DFT results

crystal & case & theory & remark & result \\
\hline
bare GaAs(110) surface & reaction Mg (adatom) + Ga (top layer) → Mg (top layer) + Ga (adatom) (incorporation of an adatom), in-plane supercell area 1.35 nm² & rev-vdW-DF2//r2SCAN+rVV10 & not checked against measurements & E$_{inc}$ (negative = favorable) -0.37 eV \\
bare GaSb(110) surface & reaction Bi (adatom) + Sb (top layer) → Bi (top layer) + Sb (adatom) (incorporation of an adatom), in-plane supercell area 1.58 nm² & rev-vdW-DF2//r2SCAN+rVV10 & not checked against measurements & E$_{inc}$ (negative = favorable) 0.19 eV \\
clean (110) surface of AlAs & reaction Zn (adatom) + Al (top layer) → Zn (top layer) + Al (adatom) (incorporation of an adatom), A$_{cell}$ = 1.36 nm² & rev-vdW-DF2//r2SCAN+rVV10 & not checked against measurements & incorporation energy (negative = favorable) 0.22 eV \\